Computed values

At the TPSS level, Pt12Rh2Ir in I4/m, tetragonal (at 20 GPa) shows an electronic density of states near the Fermi level (within about 0.4 eV) of 1.426 states/eV per atom.